## Mn2BN (P63/mmc)
r²SCAN results
density: 6.30 g/cc
E<sub>hull</sub> (compound itself excluded from the hull): 620 meV per atom
E<sub>coh</sub>: 4.43 eV atom⁻¹
density of states at the Fermi energy: 0.41 per eV per atom